{"formula": "AlN", "case": "P_N center, defect charge +1, spin magnetic moment 1 μ_B", "xc": "r²SCAN", "on-site force constant of P (softest direction) [eV/Å²]": 13.2, "on-site force constant of P (intermediate direction) [eV/Å²]": 19.9, "on-site force constant of P (stiffest direction) [eV/Å²]": 19.9}
{"formula": "InN", "case": "P_N center, charge-neutral", "xc": "HSE06", "on-site force constant of P (softest direction) [eV/Å²]": 14.8, "on-site force constant of P (intermediate direction) [eV/Å²]": 15.1, "on-site force constant of P (stiffest direction) [eV/Å²]": 15.1}
{"formula": "alpha-Al2O3", "sg": "R-3c", "case": "P_Al center, charge-neutral", "xc": "HSE06", "on-site force constant of P (softest direction) [eV/Å²]": 26.5, "on-site force constant of P (intermediate direction) [eV/Å²]": 26.5, "on-site force constant of P (stiffest direction) [eV/Å²]": 27.1}
{"formula": "cubic BAs", "sg": "F-43m", "case": "P on B's site, charge +1, 1 unpaired electron", "xc": "r²SCAN", "remark": "rough, as its electronic state depends on the k-points", "on-site force constant of P (softest direction) [eV/Å²]": 13.9, "on-site force constant of P (intermediate direction) [eV/Å²]": 13.9, "on-site force constant of P (stiffest direction) [eV/Å²]": 15.0}
{"formula": "rhombohedral ZnInGaO4", "sg": "R3m", "case": "P_Ga center, ordered host, defect in charge state +2", "xc": "PBEsol", "remark": "its small supercell probably lowers the symmetry", "on-site force constant of P (softest direction) [eV/Å²]": 18.3, "on-site force constant of P (intermediate direction) [eV/Å²]": 47.7, "on-site force constant of P (stiffest direction) [eV/Å²]": 47.9}
{"formula": "InAs", "case": "P_As center, charge-neutral", "xc": "PBEsol", "remark": "the host's gap nearly or wholly closes in this functional", "on-site force constant of P (in any direction) [eV/Å²]": 9.3}
{"formula": "cubic AlP", "xc": "PBEsol", "on-site force constant of P (in any direction) [eV/Å²]": 11.8}
{"formula": "rutile SnO2", "sg": "P42/mnm", "case": "P on Sn's site, charge +1", "xc": "r²SCAN", "on-site force constant of P (softest direction) [eV/Å²]": 16.1, "on-site force constant of P (intermediate direction) [eV/Å²]": 23.4, "on-site force constant of P (stiffest direction) [eV/Å²]": 28.9}